First-principles data

HSE06 hybrid DFT run on Fe4CoNi2 (space group Fmm2), +1% biaxial strain in the (001) plane finished: near-Fermi-level density of states (DOS, window half-width ≈ 0.2 eV) = 0.329 states/eV per atom, spin polarization near EF = -35.28 %, largest single-site spin moment (m_max) = 3.057 Bohr magnetons